Calculated properties

According to transition-state theory on PBEsol with r2SCAN+rVV10's prefactor, an isolated Pb atom on 2×1-reconstructed Si(100) with each dimer atom capped by one Cl (remark: the same calculation in r2SCAN+rVV10 missed its lab check on barriers; the adatom is metastable, as it's lower once it enters or rearranges the surface) has a hop frequency per pathway in the easiest direction at 25 °C of 9.7e-06 s⁻¹, a hop frequency per pathway in the easiest direction at 100 °C of 0.025 s⁻¹, a hop frequency per pathway in the easiest direction at 250 °C of 200 s⁻¹ and a hop frequency per pathway in the easiest direction at 400 °C of 29000 s⁻¹.

At the PBEsol ΔSCF on r2SCAN+rVV10 geometries level, a C atom (bonded to 3 H and S) of intact adsorbed MeSH on bare anatase TiO2(101) (coverage 0.86 per nm²) (remark: not checked against measurements) shows a core-level C 1s binding-energy shift (relative to C bonded to 3 H and S in gaseous MeSH) of -0.60 eV.